Mo–ligand bond cleavage in Mo(CH3C(CH2)(CH3)N)((CH3)3CN)* yielding Mo((CH3)3CN)* + CH3C(CH2)(CH3)N* on Mo(321) was studied in harmonic transition-state theory on rev-vdW-DF2 (remark: this method missed its lab check on barriers), where its log10 of the forward rate constant in s⁻¹ (200 °C) equals -2.2, its log10 of the forward rate constant in s⁻¹ (300 °C) equals 0.4, its log10 of the forward rate constant in s⁻¹ (400 °C) equals 2.3 and its log10 of the backward rate constant in s⁻¹ (300 °C, per site at unit coverages) equals 2.5.